Computed values

crystal, symmetry, theory, remark, formation energy per atom [eV atom⁻¹]
TiTaCoAl5, P4/mmm, PBE, -, -0.24
PbZnS2, P3m1, LDA, -, -0.58
TiSi3O8, Cmmm, PBEsol, -, -2.84
WTiO4, Cmmm, PBE, doubtful: it includes the strain energy of another functional's geometry, -2.39
SrCaRuO4, I4mm, PBEsol, -, -2.19
BaNi2GaSi, I4mm, PBE, -, -0.43
antiperovskite MgCo3C, Pm-3m, PBE, -, -0.06
B6N5P, P-6m2, rev-vdW-DF2, -, -0.57